Calculated properties

crystal, space group, method, minimum chromium–platinum bond distance d_min [angstrom], minimum vanadium–platinum bond distance d_min [angstrom]
VCrPt2, P4/mmm, r²SCAN, 2.72, 2.72